Calculations on PbGe$_{2}$SiO$_{8}$ (Pmmm) with PBE yield a density of 6.620 g/cm³, a mean distance to the nearest neighbour of 1.902 Å, a lattice constant a of 2.964 Å, a lattice constant b of 6.549 Å, a lattice constant c of 6.571 Å and a mean distance from the Pb site to its 6 nearest neighbours of 2.088 Å.